DFT results

Formula  Symmetry  Theory  Shear modulus [GPa]  Young's modulus [GPa]  Poisson ratio  Density [g/cm³]  Hydrostatic bulk modulus [GPa]  Universal anisotropy index
hexagonal Pd6Si4Zr  P-6m2  r2SCAN  62.0  167  0.35  8.52  185  0.14
Sr4RhNbO8  Cmmm  r2SCAN  75.2  191  0.27  5.69  141  0.43
rhombohedral Bi2NiO6Ti  R3  r2SCAN+U  49.3  129  0.31  8.26  106  0.99
ε-O5PV  Cc  r2SCAN  42.3  102  0.21  3.29  41.7  2.8
orthorhombic As4Ni4Sc3  Immm  r2SCAN  73.0  186  0.28  6.81  138  0.25
BaPb2O2Te  P21/m  r2SCAN+rVV10  15.8  40.6  0.28  7.51  28.2  2.6
tetragonal Mg4Pd5Y  P4/mmm  r2SCAN  29.6  80.8  0.36  7.07  96.1  2.6
MgHfB4  P6/mmm  r2SCAN  154  363  0.18  6.93  186  1.5